First-principles data

* germanium (space group Fd-3m) substitutionally doped with antimony to 3.4×10²⁰ atoms/cm³ (0.781 atomic percent), periodic neutral impurities, r2SCAN lattice of the undoped host, spin-orbit coupling neglected, conduction band minimum taken at the L point: HSE06 on r2SCAN geometries (remark: not checked against measurements) Γ-valley energy relative to the conduction band minimum in the undoped host -0.041 eV, doping-induced shift of the Γ valley relative to the conduction band edge 0.009 eV, undoped-host conduction valley offset from the CBM at 0.81 along Γ→X 0.322 eV, (E_Δ − E_c)_doped − (E_Δ − E_c)_undoped for the conduction valley at k = 0.81 ΓX -0.002 eV
* wurtzite AlN with Ca on 8.33% of the cation sites and V on 4.17% of the cation sites, stress-free, one quasi-random Al42Ca4V2N48 cell, uniform polarization reversal through the layered hexagonal structure: r2SCAN+rVV10 (remark: this method missed its lab check; real films switch at far lower fields) intrinsic E_c from the steepest slope of the path (forward) 25.9 MV/cm, intrinsic switching field from the maximum slope of the energy path, backward 25.6 MV/cm
* reaction Mo((CH3)3CN)2(N(CH3)2)2* → Mo(CH3C(CH2)(CH3)N)((CH3)3CN)(N(CH3)2)2* + H* on Si-terminated hexagonal MoSi2(10-11): RPBE//rev-vdW-DF2 (remark: this method puts whole depositions too far uphill) reaction energy at infinite separation of the adsorbed species 0.09 eV
* amorphous oxide with a metal composition of In:Ga:Zn = 1:1:4, O atom (of a hydroxyl; neighbours Zn at 1.98 Å (which has 4 O), In at 2.06 Å (5 O); H at 0.985 Å; 0.99 Å from the defect) at interstitial H (charge +1; as a hydroxyl; nearest metals Zn at 2.3 Å, Ga at 2.5 Å, Zn at 2.5 Å, In at 2.6 Å and Zn at 2.9 Å), spectral broadening 1 eV, measured ZnO peak used as the energy calibration standard: r2SCAN with half a core hole (remark: not checked against measurements; a learned potential made the glass; includes a lasting rearrangement of the glass) O K-edge absorption cross section at the 1st of 2 peaks 0.71 Mb, σ_peak (O K-edge, 2nd of 2 peaks) 1.46 Mb
* low-density amorphous structure of InGaZnO4 at 5.24 grams per cubic centimetre, In atom (neighbours O at 2.07, 2.08, 2.13, 2.17 and 2.23 Å; nearest metal In at 3.24 Å; 4.49 Å from the defect) at an O vacancy (charge +1; the missing O was bonded to 2 In and 1 Ga; nearest metals Ga at 1.8 Å, In at 2.3 Å, In at 2.4 Å, Ga at 3.2 Å and In at 3.4 Å): LAK on r2SCAN geometries (remark: a learned potential made the glass; this form is never the stable one in HSE06) N_s↑ − N_s↓ in the atom's PAW sphere 0.002 electrons, p spin population ρ_p inside the atom's PAW sphere 0.001 electrons, local d spin magnetization in the PAW sphere 0.000 electrons
* wurtzite Al0.67Sc0.33N with 16.7% La on the cation sublattice, (0001) layer under equibiaxial strain of +1%, one Al24Sc16La8N48 special quasi-random cell, domain-wall-free polarity inversion through the h-BN-like layered structure: HSE06 on r2SCAN+rVV10 geometries calculated energy gap (at the transition state) 2.06 eV
* an O vacancy near the interface of SiO2 on relaxed Si0.25Ge0.75(001), 0.1 Å into the Si0.25Ge0.75 from interface 1, total charge 0, reaction: Si-Si + H2 → Si-H + H-Si: HSE06 hybrid DFT (remark: one path at one site in one model; the reactants have a lower arrangement; not checked against measurements) E_a (forward) 1.60 eV, energy of reaction (final minus initial state) -0.14 eV
* amorphous SiO2 with 4.1 OH/nm², reaction O-[C3H9Si]* + MoO2Cl2 → O-MoO2Cl* + [C3H9Si]Cl at a full inhibitor layer of (diethylamino)trimethylsilane (bound by SiMe3(NEt2) + H* → SiC3H9* + C4H11N; 2.8 per nm²), less one molecule per cell,, 1.45 nm² supercell, gas pressure 10 Pa: transition-state theory on r2SCAN+rVV10 (remark: not checked against measurements; one patch of a glass that a learned potential made; the slab has a lower form; with estimated vibrations) lg(A/s⁻¹) for the forward reaction of the adsorbed reactant, T = 400 °C 13.2, log k (base 10, k in s⁻¹) for the surface reaction from the adsorbed state at 400 °C 1.7
* amorphous Al2O3 with 7.2 OH/nm², reaction [C2H3O2]* + WF6 → F* + [C2H3O2]WF5* at a full inhibitor layer of acetic acid (bound by AcOH + OH* → C2H3O2* + H2O; 5.4 per nm²), less one molecule per cell,, 1.11 nm² supercell, gas pressure 10 Pa: transition-state theory on r2SCAN+rVV10 (remark: not checked against measurements; one patch of a glass that a learned potential made; the product can fall back, so it assumes a further step that takes 1 s; the reference layer relaxed to a lower form; the slab has a lower form; with estimated vibrations) log10 of the site-normalised net rate (s⁻¹) at 250 °C, parallel reactions not considered -13.2, log10 of the site-normalised net rate (s⁻¹) at 400 °C, parallel reactions not considered -13.2, log10 of the site-normalised net rate (s⁻¹) at 550 °C, parallel reactions not considered -13.2
* Sn at the Σ5 (210)[001] symmetric tilt grain boundary in fcc Ir, substituting for Ir, 3.03 solute atoms per nm²: LAK + Landauer transport (remark: the same calculation in r2SCAN missed its lab check on pure metals' clean boundaries; may not be converged) additional specific resistance due to the solute 0.189 fΩ m², specific resistance 0.674 fΩ m², average electron reflection coefficient 57.6 %, Landauer G/A 0.8552 ×10¹⁵ S/m²
* baddeleyite-type hafnium(IV) oxide, nearest-neighbor Cu_i–Mg_Hf pair, ground-state configuration in each charge state: HSE06 hybrid DFT (remark: not checked against measurements) E(+/0) - E_VBM 1.13 eV, dε(+1/0)/dP, referenced to the VBM 0 meV/GPa, ∂(E_CBM − ε(+1/0))/∂P 0 meV/GPa
* surface reaction Si2H6_ads → SiH3SiH2_ads + H_ads on Mo(110) with 10.7 × 10¹⁴ cm⁻² of preadsorbed F, slab area 1.12 × 10⁻¹⁴ cm² per cell: RPBE//rev-vdW-DF2 (remark: the layer has a lower arrangement that the search missed; any barrier to entering the layer is left out) transition-state energy referenced to the vapour-phase reactant 0.39 eV